DFT results

Within hybrid DFT (HSE06), Sr2ClF3 (P-3m1) is found to have a calculated energy band gap of 7.57 eV.